Calculated properties

Al₃BC₃ (P6₃/mmc, #194) by r²SCAN+rVV10 => electron DOS mass 1.41 mₑ, m*_e along the lightest axis 0.67 mₑ, m*_e along the heaviest axis 0.75 mₑ, interband spacing to the next-higher band at the electron band edge 0.47 eV, m*_DOS,h 2.74 mₑ, lowest hole effective mass in any crystal direction 0.90 mₑ
Mg2TiIr5B2 (P4/mbm) by r2SCAN => ρ_calc 13.59 g/cm^3, decomposition energy ΔE_d (compound minus competing phases) 2 meV atom⁻¹, E_coh 6.27 eV/atom, DOS at E_F 0.21 per eV per atom
Ga₁₂P₁₀Se₂S (P2₁, #4) by r2SCAN => ρ_calc 4.22 g/cm^3, decomposition energy ΔE_d (compound minus competing phases) 3 meV atom⁻¹, E_coh 3.60 eV/atom
LaRe₄Ge₂ (I4₁/amd, #141) by r2SCAN => ρ_calc 13.39 g/cm^3, decomposition energy ΔE_d (compound minus competing phases) -4 meV atom⁻¹, DOS at E_F 0.36 per eV per atom